DFT results

DFT (r2SCAN) gives a Si vacancy near the interface of SiO2 on Si0.5Ge0.5(001) strained to Si (7.9 Å into the Si0.5Ge0.5 from interface 1, at a site bonded to 2 Ge + 2 Si) (remark: one site in one model; shallow levels aren't counted) a most stable defect charge state with the Fermi energy at the valence-band maximum of Si0.5Ge0.5 of 0.00 e and a most stable defect charge when the Fermi energy is at the bottom of the Si0.5Ge0.5 conduction band of -2 e.
DFT (r2SCAN) gives an O atom (bonded to 3 In and 1 Ga; 3.85 Å from the defect) at an O vacancy holding two H (charge +2; as one H on metal and a hydroxyl; the missing O was bonded to 3 In; nearest metals In at 2.1 Å, In at 2.1 Å, In at 2.2 Å, In at 3.0 Å and In at 3.5 Å) in amorphous In-Ga-Zn oxide (In:Ga:Zn = 4:1:1) (remark: such values missed their lab check; a learned potential made the glass; the structure isn't a minimum in HSE06) a ¹⁷O NMR quadrupolar coupling parameter C_Q of -2.05 MHz and an asymmetry ηQ of the quadrupole coupling tensor of 0.58.
r²SCAN+rVV10 gives the reaction O-Co(iPr-amd)* + H2 → O-CoH* + HiPr-amd (co-reactant's ligand exchange; following O-H* + Co(iPr-amd)2 → O-Co(iPr-amd)* + HiPr-amd; the grafted Co is bonded to one O and one OH of the surface; iPr-amd = N,N'-diisopropylacetamidinato) on hydroxylated α-cristobalite SiO2(101) with 4.9 single silanols per nm² (periodic surface cell, 1.63 nm²) (remark: the reference surface isn't in its lowest form; the reference surface relaxed to a lower form) a Bader charge of the reacting Co atom at the transition state of 1.25 e.
HSE06 ΔSCF on r²SCAN+rVV10 geometries predicts that a surface O atom (bonded to 2 Hf, and to Zr of the adsorbate; 0.1 Å above the adsorbate-free surface's top heavy atom) beside the adsorbed product of the step ZrCl4 → ZrCl3* + Cl* on clean monoclinic HfO2(-111) surface (adsorbed at a surface density of 0.76 × 10¹⁴ per cm²) (remark: its lab check passed, but had no case like this; the product may have lower forms) has an O 1s core ionization energy (relative to the vacuum level of the surface with no adsorbate, calibrated using one experimental peak) of 535.76 eV and an O 1s CLS relative to the substrate component of 0.27 eV.
DD-r²SCAN gives the (Al(C) + Ge(C)) complex in carbon in Fd-3m (minimum-energy configuration at every charge state) (remark: the pair may not be bound) a lowest principal elastic dipole moment at charge 0 (positive sign: defect expands the lattice) of 33.2 eV, an intermediate eigenvalue of the elastic dipole tensor in charge state 0 (positive for lattice expansion) of 68.0 eV and a largest eigenvalue of the defect force-dipole tensor at charge 0 (positive when the defect expands the lattice) of 68.0 eV.
harmonic transition-state theory on r²SCAN+rVV10//rev-vdW-DF2 predicts that the reaction SiCl4* → SiCl3* + Cl* on Ni-terminated δ-Ni2Si(100) (axes b < a < c) precovered with 5.7 CO per nm² (cell cross-section 1.05 nm^2) (remark: the same calculation in rev-vdW-DF2 missed its lab check on clean surfaces' barriers; the layer rearranges into a higher form than its reference, and a lower one may exist; any barrier to entering the layer is left out; may be too fast, as any rise to the separated fragments isn't counted) has a log10 of the reactive sticking coefficient at 300 °C, neglecting site blocking by the layer of -4.9.
rev-vdW-DF2 gives the reaction Si2Cl6* → SiCl2SiCl3* + Cl* on Si-terminated CoSi2(111) precovered with 2.7 (EtCp) per nm² (cell cross-section 1.49 nm^2) (remark: this method missed its lab check on clean surfaces' barriers; the barrier may be too high, as the path starts above the reactants' lowest state; the layer rearranges into a higher form than its reference, and a lower one may exist; the barrier may be too low, as DFT didn't follow the whole path) an activation energy from the adsorbed reactant of 1.73 eV and an apparent activation energy relative to the gas-phase reactant of 1.31 eV.
r²SCAN on HSE06 geometries predicts that Cr on Al's site in wurtzite AlN in P63mc (charge 0, spin 3/2, about Cs symmetry, nucleus: Al with 4 N at 1.88 to 1.89 Å, 3.05 Å from the atom with the most spin) (remark: the isotropic part lacks core polarization) has a ²⁷Al Fermi contact coupling A_iso of 5.76 MHz and an axial part b of the aluminum-27 hyperfine interaction (A∥ = A_iso + 2b) of 0.79 MHz.
PBEsol (partly with r²SCAN force constants) + T-matrix and Boltzmann transport predicts that Re on Ga's site in wurtzite GaN in P63mc (charge +2, 2 unpaired electrons, no free-carrier scattering, 1e20 defects/cm³) (remark: the same calculation in r2SCAN missed its lab check on dopants that give free carriers; the defect's scattering is probably a little low; leaves out scattering by the defect's spin or reorientation; from a small supercell, whose images affect the defect strongly) has a mean phonon-defect scattering rate τ⁻¹ at a frequency of 1 THz of 0.23 ns⁻¹, a mean phonon-defect scattering rate τ⁻¹ at a frequency of 1.5 THz of 1.6 ns⁻¹, a mean phonon-defect scattering rate τ⁻¹ at a frequency of 2 THz of 10 ns⁻¹, a mean phonon-defect scattering rate τ⁻¹ at a frequency of 3 THz of 160 ns⁻¹, a mean phonon-defect scattering rate τ⁻¹ at a frequency of 4 THz of 61 ns⁻¹ and a mean phonon-defect scattering rate τ⁻¹ at a frequency of 6 THz of 62 ns⁻¹.
self-consistent HSE06 on r²SCAN+rVV10 geometries predicts that a P4mm BaTiO3(001) slab between two SrO-terminated SrIrO3(001) electrodes held at the same potential (single-domain TiO2-terminated slab, 17 cation layers thick, cubic perovskite SrIrO3 constrained to the slab's in-plane lattice, abrupt contacts) (remark: the same calculation in HSE06 missed its lab check; a hybrid is unreliable in the metal) has a φBn at the interface where P points from the electrode into the film of 1.99 eV, an electron barrier height for polarization directed toward the interface of 1.34 eV, a p-type SBH (polarization away from the interface) of 1.33 eV and a hole barrier Φh at the interface with positive bound polarization charge of 1.98 eV.
r²SCAN ΔSCF on HSE06 geometries predicts that a C atom (bonded to 1 C at 1.51 Å and 3 Si at 1.94 to 1.98 Å; bonded to the added C; 1.1 Å into the 4H-SiC from the interface) at interstitial C (charge +1; spin moment 1 μB; 0.9 Å into the 4H-SiC from the interface) in a stack of SiO2/4H-SiC(1-100) interface (remark: atoms' shifts narrowly missed their lab check; one small model of the interface; the mean of any spin-split line; includes a wider rearrangement of the stack; atoms move off their sites) has a C 1s binding energy shift with respect to the average in the interior of defect-free 4H-SiC of 1.67 eV.
HSE06-D3(BJ)//r²SCAN+rVV10 with a ωB97M-V cluster correction gives the etch step (*Si)2(*SiCl)SiCl + F(g) → (*Si)2SiClF + *SiCl• (F• breaking the Si-Si dimer bond) on (2×1)-reconstructed Si(100) carrying one Cl on every dimer atom (1.18 nm^2 surface supercell) (remark: not checked against measurements) a product energy with respect to the separated reactants of -3.68 eV.
DFT (r2SCAN) gives an In atom (bonded to 5 O; 3.49 Å from the defect) at an O vacancy with one H 2.5 Å away (charge -1; as H on metal; the missing O was bonded to 1 In and 2 Zn; the metals nearest to the vacant site are Zn at 1.2 Å, In at 1.9 Å, Zn at 2.8 Å, Ga at 3.1 Å and Ga at 3.4 Å) in low-density amorphous structure of InGaZnO4 at 5.24 grams per cubic centimetre (remark: such values missed their lab check, which had only other elements; a learned potential made the glass; metals trap two of the electrons, and in HSE06 such forms are almost never as stable as charge +1) a C_Q (e²qQ/h) of ¹¹⁵In of -296 MHz and an asymmetry ηQ of the quadrupole coupling tensor of 0.43.
DFT (r2SCAN) predicts that the (N(O) + N(O)) complex in rutile germanium dioxide (charge -1, C1 symmetry, atom: the defect's N with the longer distance to its nearest Ge, with 3 Ge as neighbours) has a highest single-atom vibrational wavenumber with all other atoms frozen of 829 1/cm, a middle principal Einstein frequency of the atom with the rest of the lattice held fixed of 682 1/cm and a ν̃_E (softest axis, all other atoms fixed) of 410 1/cm.
hybrid DFT (HSE06) gives Ca on Ga's site next to Li on Ga's site in β-Ga2O3 in C2/m (charge 0, spin 1/2, on the Ga site with 4 O at a mean 1.84 Å and the Ga site with 6 O at a mean 2.00 Å, about C1 symmetry, nucleus: O with 1 O at 1.31 Å, 1 Ga at 2.18 Å and 1 Ca at 2.43 Å, with the most spin) a ¹⁷O HFC principal value Aii (lowest in magnitude) of 41.7 MHz, an intermediate-magnitude principal value of the ¹⁷O hyperfine tensor of 45.2 MHz, a principal component of A(¹⁷O) with the largest absolute value of -237 MHz and a core-polarization contribution to the ¹⁷O isotropic hyperfine coupling constant of 77.2 MHz.
ωB97M-V/SMD//B3LYP-D4 gives the cleavage of the Si–N bond in the cluster model Si(OSiH3)(NH2)2–NHSiH3 of silicon oxynitride by two HF in water (3 additional explicit water molecules, 1 M preassociated etchant, alternative associative pathway, not the lowest path found) (remark: this method missed its lab check; ωB97M-V's Si-N barriers are far below those from measured etch rates) a Δ‡G at 25 °C (greatest increase from the reactants or any preceding local minimum) of 51.1 kJ mol⁻¹.
RPBE ΔSCF on r²SCAN+rVV10 geometries predicts that a C atom (bonded to 3 H and Si; one of 3 alike) of intact adsorbed trimethyl(pyrrolidino)silane on uncovered (110) face of tungsten (adsorbed at a surface density of 0.88 × 10¹⁴ per cm²) (remark: its lab check passed, but had no case like this) has a binding energy of the C 1s photoemission line (zero at the Fermi level, calibrated using one measured line) of 284.26 eV.
RPBE on r²SCAN+rVV10 geometries predicts that a short-circuited capacitor of tetragonal P4mm PbZr0.5Ti0.5O3(001) with TiC(001) electrodes (16 cation planes thick, ending in (Zr,Ti)O2 below and PbO above, ordered alloy, rock-salt TiC strained to fit the film, abrupt single-domain model, polarized away from the top interface) (remark: not checked against measurements; the electrode is strained by up to 7.7%; carriers spilled into the film in r2SCAN+rVV10, so barriers and fields reflect a pinned band edge, not the interface) has an out-of-plane internal field E_int in the film (positive if parallel to the polarization) of -4.7 MV/cm.
r²SCAN+rVV10 on rev-vdW-DF2 geometries predicts that an ordered monolayer of the phosphonic acid C6H7O3P (R-PO(OH)2 → RPO3H* + ½ H2, R = phenyl) on clean Pd(111) single-crystal surface (surface density 5.09 molecules per nm², 2 in each cell) (remark: not checked against measurements; r2SCAN+rVV10's magnetism here may be an artefact) has a work function of the surface without the monolayer of 5.35 eV.
r²SCAN+rVV10 gives Mg- and Nb-codoped o-HfO2 (Pca2₁), Mg at 6.25% and Nb at 12.5% of the cation sublattice (at zero stress, single quasirandom Hf26Nb4Mg2O64 supercell without domain walls, tensor axes: 1 long axis, 3 along P (P = 0 in fluorite)) (remark: not checked against measurements) an elastic constant C11 of 363 GPa, an elastic constant C22 of 394 GPa, an elastic constant C33 of 389 GPa, an elastic constant C23 of 125 GPa, an elastic constant C13 of 99 GPa and an elastic constant C12 of 136 GPa.
DFT (PBEsol) gives P on the Si sublattice at the (101) twin in C54 TiSi2 (solute density 1.24 per nm², axis labels chosen so that a < b < c) (remark: not checked against measurements; the solute's site lies off the boundary plane) an E_seg (best site, relative to the matching site in bulk TiSi2, negative if bound) of 0.08 eV.
HISS predicts that Cr(La) in A-type lanthanum oxide (μ_tot(q = +1) = 2 μB, μ_tot(q = 0) = 3 μB) (remark: such values missed their lab check) has a photoluminescence linewidth at 0 K for recombination of a conduction-band electron with the defect in charge state +1 of 0.66 eV.
r²SCAN+rVV10 predicts that the band of the in-plane vibration of H bonded to three Mo (the lower in wavenumber of 2 such; one mode per cell) at the reacting site after the step aniline → NHPh* + H* (aniline dissociates at a bond to H) on uncovered (110) face of molybdenum (supercell cross-section 1.1 nm²) (remark: such values missed their lab check in r2SCAN+rVV10; the product may have lower forms) has a wave number (harmonic) of 790 1/cm and a harmonic frequency of the deuterated isotopologue (D replacing H) of 561 1/cm.
r²SCAN+rVV10 predicts that the band of the bend of CH bonded to two C and Ru (mixed with the bend of CH bonded to two C and two Ru; the 2nd highest in wavenumber of 6 such; one mode per cell) at the reacting site before the step C5H5* → C5H4* + H* (earlier: Cp is adsorbed alone) on uncovered (0001) face of ruthenium (supercell cross-section 1.0 nm²) (remark: not checked against measurements) has a surface-normal component of the infrared intensity per cell of 0.0 km/mol.